Computed values

GGA-PBEsol predicts that MoZn₇ (Fm3̄m) (compare: mixture) has a V_0 (PBEsol) of 14.09 A^3/atom and an E_f (PBEsol) of -0.015 eV/atom.
r²SCAN gives the (110) facet of chalcopyrite BCuS₂ a γ_surf of 0.36 J/m².
r²SCAN predicts that the (013) facet of KO₃RbSi (Ama2) has a γ_surf of 0.39 J/m².
r2SCAN+U gives the (110) facet of FeGaMgO₄ (P4₁22) (remark: may be polar) a γ_surf of 1.88 J/m².